Relaxed structures from a DFT study of B on Ga's site at the coherent twin boundary on (111) in GaP (F-43m); a rotation twin

They can include metastable forms, forms that only their symmetry keeps from distorting, and reference structures, such as a clean host or a free molecule. Many lattices were held, and may come from another functional. Learned potentials proposed many of the starting structures, and made any amorphous part.

A periodic cell with the fault and a point defect at one site (1 B, 143 Ga and 144 P atoms), relaxed in r2SCAN:
288
Lattice="11.5961 -6.695 0 0 13.3901 0 0 0 37.8991" pbc="T T T"
Ga 5.804 -3.352 0.01
Ga 9.663 -3.348 0.003
Ga 3.865 0 0.003
Ga 7.73 0 -0.004
Ga 1.933 3.347 0.003
Ga 5.791 3.343 0.01
Ga 9.663 3.347 0.003
Ga 0 6.702 0.01
Ga 3.865 6.695 -0.004
Ga 7.73 6.695 0.003
Ga 1.932 10.042 0.003
P 5.812 -3.356 2.382
P 9.664 -3.345 2.372
P -0.001 0 2.363
P 3.866 -0.002 2.372
P 7.73 0 2.363
P 1.931 3.35 2.372
P 5.782 3.339 2.382
P 9.66 3.347 2.372
P -0.001 6.712 2.382
P 3.864 6.695 2.364
P 7.728 6.693 2.372
P 1.934 10.043 2.372
Ga 7.748 -4.474 3.186
Ga 1.931 -1.115 3.154
Ga 5.802 -1.12 3.158
Ga 9.664 -1.11 3.158
Ga -0.001 2.231 3.154
Ga 3.846 2.221 3.186
Ga 7.724 2.23 3.158
Ga 1.931 5.585 3.158
Ga 5.793 5.575 3.158
Ga 9.664 5.58 3.154
Ga -0.001 8.948 3.186
Ga 3.87 8.925 3.158
P 1.932 -1.116 5.52
P 5.805 -1.121 5.524
P 9.663 -1.106 5.524
P -0.001 2.233 5.52
P 7.721 2.228 5.524
P 1.931 5.589 5.524
P 5.789 5.574 5.524
P 9.661 5.579 5.52
P 3.873 8.923 5.524
P 7.767 -4.484 5.566
P 3.827 2.211 5.566
P 11.595 2.274 5.566
Ga 3.867 -2.233 6.301
Ga 7.739 -2.238 6.315
Ga 5.786 1.112 6.315
Ga 9.664 1.128 6.315
Ga -0.001 4.467 6.301
Ga 3.855 4.457 6.315
Ga 7.727 4.462 6.301
Ga 1.93 7.824 6.315
Ga 5.808 7.807 6.315
Ga 9.713 -5.608 6.372
Ga 1.882 1.087 6.372
Ga -0.001 11.217 6.371
P 7.77 -2.263 8.677
P 3.874 -2.237 8.663
P 11.595 -2.219 8.663
P 5.748 1.097 8.677
P 9.67 1.168 8.677
P 3.823 4.431 8.677
P 7.719 4.458 8.662
P 5.846 7.793 8.677
P 1.923 7.863 8.677
P 9.904 -5.718 8.762
P 1.69 0.977 8.763
P 11.594 4.741 8.761
B 11.595 -6.695 9.448
Ga 5.812 -3.355 9.457
Ga 9.719 -3.412 9.462
Ga 3.779 -0.016 9.462
Ga 7.729 0.001 9.458
Ga 1.875 3.283 9.462
Ga 5.782 3.34 9.457
Ga 9.69 3.43 9.462
Ga -0.001 6.713 9.457
Ga 3.864 6.696 9.458
Ga 7.815 6.68 9.462
Ga 1.903 10.125 9.462
P 11.595 -6.694 11.539
P 5.797 -3.346 11.834
P 9.667 -3.347 11.833
P 3.861 -0.003 11.833
P 7.729 0.001 11.832
P 11.595 0.001 11.834
P 1.927 3.347 11.833
P 5.797 3.348 11.833
P 9.66 3.353 11.833
P 3.864 6.696 11.832
P 7.733 6.693 11.833
P 1.933 10.048 11.833
Ga 9.701 -5.601 12.545
Ga 1.892 1.094 12.545
Ga 11.595 4.509 12.544
Ga 3.864 -2.231 12.625
Ga 7.731 -2.232 12.618
Ga 11.595 -2.231 12.625
Ga 5.795 1.116 12.618
Ga 9.663 1.119 12.618
Ga 3.863 4.463 12.618
Ga 7.729 4.464 12.625
Ga 1.931 7.813 12.618
Ga 5.798 7.811 12.618
P 9.686 -5.592 14.929
P 1.908 1.103 14.929
P -0.001 11.186 14.928
P 3.865 -2.231 14.987
P 7.735 -2.231 14.982
P 5.794 1.113 14.982
P 9.661 1.121 14.982
P -0.001 4.465 14.987
P 3.86 4.463 14.982
P 7.729 4.464 14.987
P 1.934 7.816 14.982
P 5.8 7.808 14.982
Ga 7.749 -4.473 15.742
Ga 3.846 2.222 15.742
Ga -0.001 8.949 15.742
Ga 1.926 -1.112 15.758
Ga 5.799 -1.118 15.772
Ga 9.664 -1.112 15.772
Ga -0.001 2.226 15.758
Ga 7.726 2.232 15.772
Ga 1.93 5.583 15.772
Ga 5.795 5.577 15.772
Ga 9.668 5.583 15.758
Ga 3.868 8.927 15.772
P 7.74 -4.468 18.117
P 1.93 -1.114 18.128
P 5.799 -1.116 18.138
P 9.664 -1.113 18.138
P 0 2.229 18.127
P 3.856 2.227 18.117
P 7.729 2.232 18.138
P 1.933 5.582 18.138
P 5.797 5.579 18.138
P 9.666 5.581 18.127
P 0 8.938 18.117
P 3.867 8.927 18.138
Ga 5.806 -3.352 18.918
Ga 9.665 -3.349 18.921
Ga 0 0 18.924
Ga 3.863 0 18.921
Ga 7.731 0.001 18.929
Ga 1.931 3.346 18.921
Ga 5.79 3.343 18.918
Ga 9.664 3.35 18.921
Ga 0 6.705 18.918
Ga 3.865 6.696 18.929
Ga 7.733 6.695 18.921
Ga 1.932 10.045 18.921
P 5.802 -3.35 21.288
P 9.665 -3.348 21.29
P 0.001 0 21.293
P 3.865 0 21.29
P 7.731 0 21.297
P 1.933 3.347 21.29
P 5.795 3.346 21.289
P 9.664 3.349 21.29
P 0 6.7 21.288
P 3.866 6.695 21.297
P 7.732 6.695 21.29
P 1.933 10.044 21.29
Ga 9.664 -5.579 22.084
Ga 3.868 -2.233 22.079
Ga 7.732 -2.233 22.084
Ga 1.933 1.116 22.084
Ga 5.797 1.116 22.084
Ga 9.664 1.118 22.084
Ga 0 4.466 22.079
Ga 3.865 4.462 22.084
Ga 7.729 4.462 22.079
Ga 1.933 7.813 22.084
Ga 5.8 7.81 22.084
Ga 0 11.159 22.084
P 3.867 -2.232 24.449
P 0.001 4.464 24.449
P 7.731 4.463 24.449
P 9.664 -5.579 24.452
P 7.732 -2.232 24.453
P 1.934 1.116 24.452
P 5.798 1.116 24.453
P 9.665 1.116 24.453
P 3.866 4.463 24.453
P 1.933 7.811 24.453
P 5.8 7.811 24.453
P 0.001 11.158 24.452
Ga 7.732 -4.464 25.244
Ga 1.934 -1.116 25.242
Ga 5.799 -1.117 25.243
Ga 9.665 -1.116 25.243
Ga 0.001 2.232 25.242
Ga 3.866 2.231 25.244
Ga 7.731 2.232 25.243
Ga 1.933 5.579 25.243
Ga 5.799 5.579 25.243
Ga 9.664 5.579 25.242
Ga 0.001 8.927 25.244
Ga 3.867 8.927 25.243
P 7.732 -4.464 27.612
P 1.934 -1.116 27.61
P 5.799 -1.116 27.611
P 9.665 -1.116 27.611
P 0.001 2.231 27.611
P 3.866 2.231 27.612
P 7.732 2.231 27.611
P 1.934 5.579 27.611
P 5.799 5.579 27.611
P 9.665 5.579 27.611
P 0.001 8.926 27.612
P 3.867 8.926 27.611
Ga 5.799 -3.348 28.407
Ga 9.665 -3.348 28.407
Ga 0.001 -0.001 28.408
Ga 3.866 -0.001 28.407
Ga 7.732 -0.001 28.408
Ga 1.933 3.347 28.407
Ga 5.799 3.347 28.407
Ga 9.664 3.347 28.407
Ga 0.001 6.694 28.407
Ga 3.866 6.694 28.408
Ga 7.732 6.694 28.407
Ga 1.934 10.042 28.407
P 5.799 -3.348 30.788
P 9.665 -3.348 30.788
P 0.001 0 30.79
P 3.867 -0.001 30.788
P 7.732 0 30.789
P 1.934 3.347 30.788
P 5.799 3.347 30.788
P 9.664 3.347 30.788
P 0.001 6.694 30.788
P 3.867 6.695 30.789
P 7.732 6.694 30.788
P 1.934 10.042 30.788
Ga 7.732 -4.464 31.58
Ga 1.935 -1.116 31.583
Ga 5.799 -1.116 31.582
Ga 9.665 -1.116 31.582
Ga 0.001 2.232 31.583
Ga 3.867 2.231 31.58
Ga 7.732 2.232 31.582
Ga 1.934 5.579 31.582
Ga 5.8 5.579 31.582
Ga 9.664 5.579 31.583
Ga 0.001 8.926 31.58
Ga 3.867 8.927 31.582
P 7.731 -4.464 33.948
P 5.798 -1.117 33.95
P 9.664 -1.116 33.95
P 3.865 2.231 33.948
P 7.731 2.231 33.95
P 1.933 5.578 33.95
P 5.799 5.578 33.95
P 0 8.926 33.948
P 1.934 -1.117 33.951
P 0 2.233 33.952
P 9.662 5.578 33.951
P 3.866 8.926 33.95
Ga 9.663 -5.579 34.74
Ga 3.867 -2.233 34.745
Ga 7.731 -2.233 34.739
Ga 1.933 1.116 34.74
Ga 5.798 1.116 34.739
Ga 9.664 1.116 34.739
Ga 0 4.465 34.745
Ga 3.866 4.462 34.739
Ga 7.729 4.462 34.745
Ga 1.932 7.811 34.739
Ga 5.799 7.811 34.739
Ga 0 11.157 34.74
P 9.662 -5.579 37.109
P 3.869 -2.234 37.117
P 7.731 -2.233 37.108
P 1.933 1.116 37.109
P 5.796 1.115 37.108
P 9.663 1.117 37.108
P -0.001 4.468 37.117
P 3.864 4.462 37.108
P 7.726 4.461 37.117
P 1.932 7.812 37.108
P 5.799 7.81 37.108
P -0.001 11.157 37.109
Ga 0 0 37.895

A periodic cell with the fault and a point defect at one site (1 B, 143 Ga and 144 P atoms), relaxed in r2SCAN:
288
Lattice="11.5961 -6.695 0 0 13.3901 0 0 0 37.8991" pbc="T T T"
Ga 7.729 -0.002 0.001
Ga 11.593 -0.001 0
Ga 5.797 3.347 -0.004
Ga 9.66 3.345 0.001
Ga 3.863 6.694 0.001
Ga 7.727 6.693 0.001
Ga 5.796 10.04 0
P 9.657 -3.349 2.365
P 3.861 -0.003 2.363
P 7.729 -0.004 2.371
P 11.592 0 2.371
P 1.928 3.346 2.363
P 5.796 3.346 2.365
P 9.657 3.344 2.371
P 3.86 6.695 2.371
P 7.724 6.691 2.371
P 11.591 6.692 2.364
P 1.928 10.037 2.365
P 5.796 10.039 2.371
Ga 3.864 2.231 3.15
Ga 11.589 -4.464 3.15
Ga 5.793 -1.118 3.159
Ga 9.663 -1.12 3.165
Ga 7.724 2.227 3.165
Ga 11.591 2.233 3.165
Ga 1.928 5.576 3.159
Ga 5.79 5.576 3.165
Ga 9.659 5.577 3.159
Ga 3.862 8.928 3.165
Ga 7.729 8.922 3.165
Ga 1.928 12.269 3.15
P 11.588 -4.464 5.517
P 5.794 -1.119 5.528
P 9.667 -1.122 5.536
P 3.864 2.231 5.516
P 7.719 2.224 5.536
P 11.59 2.238 5.536
P 1.928 5.577 5.528
P 5.785 5.574 5.536
P 9.658 5.576 5.528
P 3.862 8.933 5.536
P 7.733 8.919 5.536
P 1.928 12.268 5.517
Ga 3.86 -2.221 6.33
Ga 7.728 -2.235 6.315
Ga 1.928 1.114 6.278
Ga 5.782 1.108 6.33
Ga 9.659 1.113 6.321
Ga 0.006 4.454 6.33
Ga 3.85 4.454 6.33
Ga 7.724 4.46 6.315
Ga 11.592 4.474 6.33
Ga 1.928 7.811 6.315
Ga 5.793 7.809 6.321
Ga 9.67 7.803 6.33
P 1.929 1.114 8.634
P 9.684 -5.59 8.704
P 3.856 -2.209 8.704
P 7.726 -2.233 8.679
P 5.77 1.105 8.704
P 9.659 1.114 8.688
P 0.015 4.444 8.704
P 3.842 4.444 8.704
P 7.727 4.462 8.679
P 1.929 7.808 8.679
P 5.794 7.809 8.688
P 0.001 11.182 8.704
Ga 5.789 -3.342 9.473
Ga 9.66 -3.349 9.471
Ga 0.046 0.027 9.531
Ga 3.812 0.027 9.531
Ga 7.717 -0.001 9.473
Ga 1.929 3.288 9.53
Ga 5.794 3.346 9.472
Ga 9.666 3.353 9.473
Ga 0 6.684 9.473
Ga 3.858 6.684 9.473
Ga 7.737 6.694 9.473
Ga 1.929 10.041 9.471
P 5.759 -3.314 11.848
P 9.652 -3.344 11.846
P 7.68 0.014 11.848
P 5.805 3.352 11.846
P 9.699 3.381 11.848
P 0.009 6.645 11.848
P 3.852 6.645 11.848
P 7.777 6.71 11.848
P 1.931 10.032 11.846
P 0.24 0.138 11.936
P 3.621 0.139 11.936
P 1.931 3.068 11.936
Ga 9.746 -5.571 12.631
Ga 3.813 -2.164 12.631
Ga 7.716 -2.225 12.63
B 1.93 1.115 12.627
Ga 5.712 1.125 12.631
Ga 9.661 1.115 12.622
Ga 0.032 4.385 12.63
Ga 3.829 4.385 12.631
Ga 7.742 4.47 12.63
Ga 1.93 7.795 12.63
Ga 5.796 7.81 12.622
Ga 0.049 11.225 12.631
P 1.933 1.116 14.692
P 9.667 -5.579 14.988
P 3.865 -2.228 14.988
P 7.729 -2.23 14.992
P 5.796 1.116 14.988
P 9.664 1.116 14.985
P 0.003 4.461 14.988
P 3.863 4.462 14.988
P 7.734 4.466 14.992
P 1.933 7.808 14.992
P 5.798 7.811 14.984
P 0.001 11.162 14.989
Ga 1.933 -1.069 15.696
Ga 0.04 2.209 15.696
Ga 3.826 2.209 15.696
Ga 7.732 -4.463 15.771
Ga 5.796 -1.114 15.777
Ga 9.665 -1.116 15.771
Ga 7.73 2.232 15.771
Ga 1.933 5.577 15.777
Ga 5.798 5.579 15.771
Ga 9.666 5.581 15.777
Ga 0.001 8.928 15.771
Ga 3.865 8.928 15.771
P 7.736 -4.465 18.136
P 1.935 -1.086 18.083
P 5.8 -1.113 18.141
P 9.67 -1.114 18.136
P 0.027 2.22 18.083
P 3.844 2.22 18.083
P 7.731 2.23 18.136
P 1.935 5.58 18.141
P 5.797 5.581 18.136
P 9.667 5.582 18.142
P 0.001 8.932 18.136
P 3.87 8.932 18.136
Ga 9.685 -3.357 18.895
Ga 5.804 -3.345 18.927
Ga 0.009 0.005 18.914
Ga 3.862 0.005 18.914
Ga 7.735 -0.001 18.927
Ga 1.935 3.342 18.914
Ga 5.781 3.338 18.895
Ga 9.663 3.35 18.927
Ga 0.004 6.7 18.927
Ga 3.866 6.7 18.927
Ga 7.732 6.694 18.927
Ga 1.935 10.067 18.895
P 9.677 -3.35 21.271
P 5.804 -3.345 21.293
P 0.007 0.004 21.283
P 3.866 0.004 21.283
P 7.736 0.002 21.293
P 1.936 3.347 21.283
P 5.792 3.345 21.271
P 9.666 3.35 21.293
P 0.004 6.7 21.293
P 3.869 6.699 21.293
P 7.733 6.697 21.293
P 1.936 10.056 21.271
Ga 9.67 -5.577 22.076
Ga 3.868 -2.227 22.076
Ga 7.743 -2.234 22.073
Ga 1.936 1.118 22.081
Ga 5.799 1.118 22.076
Ga 9.667 1.118 22.084
Ga 0.005 4.464 22.076
Ga 3.867 4.464 22.076
Ga 7.726 4.461 22.073
Ga 1.936 7.823 22.073
Ga 5.802 7.813 22.084
Ga 0.004 11.163 22.076
P 9.668 -5.577 24.446
P 3.869 -2.228 24.446
P 7.739 -2.231 24.443
P 1.937 1.118 24.449
P 5.801 1.118 24.446
P 0.004 4.465 24.446
P 3.869 4.465 24.446
P 7.731 4.464 24.444
P 1.937 7.818 24.443
P 0.004 11.162 24.446
P 9.667 1.119 24.452
P 5.802 7.813 24.452
Ga 7.736 -4.461 25.239
Ga 1.936 -1.113 25.239
Ga 5.804 -1.115 25.234
Ga 9.668 -1.114 25.239
Ga 0.004 2.234 25.239
Ga 3.869 2.234 25.239
Ga 7.733 2.234 25.239
Ga 1.936 5.584 25.234
Ga 5.801 5.581 25.239
Ga 9.665 5.581 25.234
Ga 0.004 8.931 25.239
Ga 3.869 8.931 25.239
P 7.735 -4.462 27.607
P 1.936 -1.114 27.607
P 5.802 -1.114 27.603
P 9.667 -1.115 27.607
P 0.003 2.234 27.607
P 3.869 2.234 27.607
P 7.733 2.234 27.607
P 1.936 5.582 27.603
P 5.801 5.581 27.607
P 9.666 5.581 27.604
P 0.003 8.929 27.607
P 3.868 8.929 27.607
Ga 5.801 -3.346 28.402
Ga 9.666 -3.346 28.404
Ga 0.002 0.001 28.402
Ga 3.869 0.001 28.402
Ga 7.734 0.001 28.402
Ga 5.801 3.349 28.404
Ga 9.666 3.349 28.402
Ga 1.935 3.35 28.402
Ga 0.003 6.697 28.402
Ga 3.868 6.697 28.402
Ga 7.733 6.696 28.402
Ga 1.935 10.044 28.404
P 5.8 -3.347 30.783
P 9.665 -3.347 30.785
P 0.001 0.001 30.783
P 3.867 0.001 30.783
P 7.732 0.001 30.783
P 1.934 3.348 30.783
P 5.8 3.348 30.785
P 9.665 3.348 30.784
P 0.002 6.696 30.783
P 3.867 6.696 30.783
P 7.732 6.696 30.783
P 1.934 10.043 30.785
Ga 7.732 -4.463 31.577
Ga 1.934 -1.115 31.577
Ga 5.8 -1.115 31.577
Ga 9.665 -1.115 31.577
Ga 0.001 2.232 31.577
Ga 3.867 2.232 31.577
Ga 7.732 2.232 31.577
Ga 1.934 5.58 31.577
Ga 5.8 5.58 31.577
Ga 9.665 5.58 31.577
Ga 0.001 8.927 31.577
Ga 3.867 8.927 31.577
P 7.73 -4.464 33.945
P 1.932 -1.117 33.945
P 5.797 -1.116 33.944
P 9.662 -1.116 33.945
P -0.001 2.231 33.945
P 3.865 2.231 33.945
P 7.731 2.231 33.945
P 1.932 5.578 33.944
P 5.798 5.579 33.945
P 9.663 5.579 33.945
P -0.001 8.926 33.945
P 3.865 8.926 33.945
Ga 9.662 -5.58 34.736
Ga 3.865 -2.233 34.736
Ga 7.729 -2.232 34.736
Ga 1.932 1.115 34.735
Ga 5.798 1.116 34.736
Ga 9.663 1.115 34.737
Ga -0.001 4.464 34.736
Ga 3.865 4.463 34.736
Ga 7.731 4.463 34.736
Ga 1.932 7.81 34.736
Ga 5.797 7.811 34.737
Ga -0.001 11.157 34.736
P 7.727 -2.233 37.105
P 11.593 -2.232 37.105
P 1.93 1.114 37.104
P 5.797 1.114 37.106
P 9.661 1.114 37.107
P 3.863 4.463 37.106
P 7.729 4.462 37.105
P 11.592 4.461 37.106
P 1.93 7.808 37.105
P 5.795 7.809 37.107
P 9.659 7.809 37.106
P 3.863 11.156 37.105
Ga 9.659 -3.348 37.895
Ga 3.863 -0.002 37.894
Ga 1.93 3.347 37.894
Ga 11.593 6.693 37.895
Ga 1.93 10.039 37.895

A periodic cell with the fault and a point defect at one site (1 B, 143 Ga and 144 P atoms), relaxed in r2SCAN:
288
Lattice="11.5961 -6.695 0 0 13.3901 0 0 0 37.8991" pbc="T T T"
Ga 9.681 -3.358 0.031
Ga 5.802 -3.349 0.002
Ga 0.001 0 -0.001
Ga 3.863 0 0
Ga 7.733 -0.004 0.003
Ga 1.931 3.346 -0.001
Ga 5.778 3.336 0.032
Ga 9.657 3.346 0.003
Ga 0.001 6.7 0.002
Ga 3.863 6.7 0.003
Ga 7.727 6.691 0.003
Ga 1.932 10.064 0.032
P 5.806 -3.351 2.368
P 9.701 -3.369 2.412
P 3.865 0 2.366
P 7.736 -0.006 2.369
P 1.932 3.349 2.366
P 5.759 3.326 2.412
P 9.654 3.344 2.368
P 0 6.704 2.368
P 3.863 6.704 2.368
P 7.724 6.69 2.368
P 1.932 10.086 2.412
P -0.001 13.389 2.366
Ga 5.799 -1.117 3.149
Ga 1.932 5.582 3.149
Ga 9.661 5.578 3.149
Ga 7.741 -4.467 3.159
Ga 1.932 -1.057 3.219
Ga 9.672 -1.123 3.159
Ga 0.051 2.202 3.218
Ga 3.813 2.203 3.219
Ga 7.719 2.227 3.159
Ga 5.789 5.573 3.159
Ga 0 8.938 3.159
Ga 3.864 8.938 3.159
P 7.778 -4.481 5.522
P 5.804 -1.12 5.512
P 9.701 -1.147 5.522
P 7.684 2.214 5.522
P 5.76 5.549 5.521
P 1.933 5.587 5.512
P 9.657 5.576 5.512
P 0.007 8.975 5.522
P 3.857 8.976 5.522
P 1.932 -0.838 5.613
P 0.241 2.093 5.612
P 3.626 2.095 5.613
Ga 9.748 -5.589 6.301
Ga 3.832 -2.154 6.301
Ga 7.743 -2.239 6.295
B 1.934 1.116 6.305
Ga 5.714 1.106 6.302
Ga 9.663 1.116 6.299
Ga 0.05 4.396 6.301
Ga 3.816 4.397 6.302
Ga 7.718 4.457 6.295
Ga 1.933 7.825 6.295
Ga 5.799 7.812 6.299
Ga 0.033 11.236 6.302
P 1.934 1.116 8.373
P 9.666 -5.58 8.658
P 3.866 -2.23 8.658
P 7.734 -2.233 8.657
P 5.797 1.116 8.659
P 9.663 1.116 8.661
P 0.002 4.463 8.658
P 3.865 4.463 8.659
P 7.729 4.462 8.658
P 1.933 7.814 8.657
P 5.799 7.811 8.661
P 0.001 11.161 8.658
Ga 5.801 -3.345 9.45
Ga 9.667 -3.348 9.448
Ga 0.038 0.022 9.375
Ga 3.83 0.021 9.376
Ga 7.73 -0.003 9.45
Ga 1.934 3.305 9.375
Ga 5.797 3.347 9.449
Ga 9.662 3.35 9.45
Ga 0.003 6.696 9.45
Ga 3.863 6.696 9.45
Ga 7.733 6.693 9.449
Ga 1.933 10.045 9.448
P 5.797 -3.346 11.827
P 9.663 -3.346 11.823
P 0.023 0.013 11.774
P 3.845 0.012 11.774
P 7.729 0.001 11.827
P 1.934 3.322 11.774
P 5.801 3.349 11.824
P 9.667 3.35 11.826
P 0.002 6.692 11.826
P 3.865 6.691 11.826
P 7.735 6.696 11.826
P 1.934 10.04 11.824
Ga 9.68 -5.582 12.596
Ga 3.862 -2.218 12.596
Ga 7.731 -2.231 12.617
Ga 1.934 1.116 12.616
Ga 5.784 1.112 12.596
Ga 9.664 1.116 12.616
Ga 0.011 4.452 12.596
Ga 3.856 4.451 12.596
Ga 7.733 4.465 12.617
Ga 1.933 7.809 12.617
Ga 5.799 7.81 12.616
Ga 0.006 11.173 12.596
P 9.671 -5.582 14.968
P 3.866 -2.224 14.967
P 7.732 -2.232 14.982
P 1.934 1.116 14.979
P 5.793 1.113 14.968
P 9.665 1.116 14.981
P 0.007 4.459 14.968
P 3.86 4.46 14.968
P 7.731 4.463 14.982
P 1.933 7.812 14.982
P 5.799 7.811 14.981
P 0.001 11.166 14.968
Ga 7.736 -4.466 15.764
Ga 1.934 -1.115 15.767
Ga 5.798 -1.115 15.767
Ga 9.669 -1.119 15.764
Ga 0.001 2.232 15.768
Ga 3.866 2.232 15.768
Ga 7.727 2.229 15.764
Ga 1.933 5.578 15.768
Ga 5.794 5.576 15.764
Ga 9.665 5.58 15.768
Ga 0.001 8.933 15.764
Ga 3.866 8.933 15.764
P 7.733 -4.465 18.134
P 1.933 -1.115 18.136
P 5.798 -1.116 18.136
P 9.666 -1.117 18.134
P 0 2.232 18.136
P 3.865 2.232 18.137
P 7.729 2.23 18.134
P 1.933 5.579 18.136
P 5.796 5.578 18.134
P 9.664 5.579 18.136
P 0 8.929 18.134
P 3.865 8.929 18.134
Ga 5.799 -3.348 18.926
Ga 9.664 -3.348 18.928
Ga 0 0 18.928
Ga 3.865 0 18.928
Ga 7.732 -0.001 18.925
Ga 1.933 3.348 18.928
Ga 5.798 3.347 18.928
Ga 9.662 3.347 18.925
Ga 0 6.696 18.926
Ga 3.865 6.697 18.925
Ga 7.73 6.694 18.925
Ga 1.933 10.044 18.928
P 5.798 -3.348 21.295
P 9.663 -3.348 21.297
P 0 -0.001 21.297
P 3.865 -0.001 21.297
P 7.731 -0.001 21.295
P 1.932 3.347 21.297
P 5.798 3.347 21.297
P 9.663 3.347 21.295
P 0 6.695 21.295
P 3.865 6.695 21.295
P 7.73 6.694 21.295
P 1.932 10.042 21.297
Ga 9.663 -5.58 22.088
Ga 3.865 -2.232 22.088
Ga 7.73 -2.232 22.088
Ga 1.932 1.115 22.088
Ga 5.798 1.115 22.088
Ga 9.663 1.115 22.087
Ga -0.001 4.463 22.087
Ga 3.865 4.463 22.088
Ga 7.73 4.463 22.088
Ga 1.932 7.81 22.088
Ga 5.798 7.81 22.087
Ga -0.001 11.157 22.088
P 7.73 -2.233 24.457
P 1.932 1.115 24.457
P 5.798 1.115 24.457
P 9.663 1.115 24.456
P -0.001 4.463 24.457
P 3.865 4.462 24.457
P 7.73 4.462 24.457
P 1.932 7.81 24.457
P 5.797 7.81 24.456
P 9.663 7.81 24.457
P -0.001 11.157 24.457
P 3.865 11.157 24.457
Ga 1.932 -1.117 25.248
Ga 5.797 -1.117 25.248
Ga 9.662 -1.117 25.248
Ga -0.001 2.231 25.249
Ga 3.864 2.231 25.249
Ga 7.73 2.231 25.248
Ga 1.932 5.578 25.248
Ga 5.797 5.578 25.248
Ga 9.663 5.578 25.248
Ga -0.001 8.926 25.248
Ga 3.865 8.926 25.248
Ga 7.73 8.926 25.248
P 1.933 -1.116 27.617
P 5.798 -1.117 27.616
P 9.663 -1.116 27.616
P 0 2.231 27.617
P 3.865 2.231 27.617
P 7.731 2.231 27.616
P 1.932 5.578 27.616
P 5.798 5.578 27.617
P 9.664 5.578 27.616
P 0 8.926 27.616
P 3.865 8.925 27.616
P 7.73 8.926 27.616
Ga 5.798 -3.348 28.413
Ga 9.663 -3.348 28.412
Ga -0.001 -0.001 28.414
Ga 3.866 -0.001 28.414
Ga 7.73 -0.001 28.413
Ga 1.932 3.347 28.414
Ga 5.798 3.347 28.413
Ga 9.663 3.347 28.413
Ga 0 6.694 28.413
Ga 3.865 6.694 28.413
Ga 7.731 6.694 28.413
Ga 1.933 10.042 28.412
P 5.798 -3.348 30.794
P 9.663 -3.348 30.792
P 3.867 -0.001 30.796
P 7.731 0 30.794
P 1.933 3.349 30.796
P 5.798 3.347 30.793
P 9.664 3.347 30.794
P 0 6.695 30.795
P 3.865 6.694 30.795
P 7.731 6.694 30.794
P 11.595 6.694 30.796
P 1.933 10.042 30.793
Ga 7.731 -4.463 31.586
Ga 1.933 -1.116 31.586
Ga 5.8 -1.117 31.592
Ga 9.663 -1.117 31.587
Ga 0 2.232 31.586
Ga 3.866 2.232 31.587
Ga 7.731 2.232 31.586
Ga 1.933 5.581 31.592
Ga 5.799 5.579 31.587
Ga 9.662 5.578 31.591
Ga 0.001 8.927 31.587
Ga 3.865 8.926 31.586
P 7.731 -4.465 33.954
P 5.801 -1.119 33.962
P 9.664 -1.118 33.954
P -0.001 2.231 33.954
P 3.866 2.231 33.954
P 7.729 2.231 33.954
P 1.932 5.583 33.962
P 5.797 5.578 33.954
P 9.659 5.576 33.961
P 0 8.926 33.954
P 3.865 8.927 33.954
P 1.932 12.272 33.954
Ga 9.663 -5.58 34.747
Ga 1.932 1.115 34.74
Ga 5.798 1.115 34.747
Ga 9.663 1.115 34.742
Ga -0.001 4.463 34.746
Ga 3.865 4.463 34.747
Ga 5.798 7.81 34.742
Ga 0 11.157 34.747
Ga 3.865 11.157 34.746
Ga 7.737 -2.236 34.754
Ga 7.724 4.459 34.754
Ga 1.932 7.818 34.754
P 3.867 -2.232 37.116
P 7.745 -2.241 37.126
P 1.932 1.116 37.107
P 5.798 1.113 37.116
P 9.662 1.115 37.109
P 0 4.465 37.116
P 3.863 4.465 37.116
P 7.714 4.454 37.126
P 11.593 4.463 37.116
P 1.932 7.828 37.126
P 5.797 7.811 37.109
P 9.662 7.808 37.116
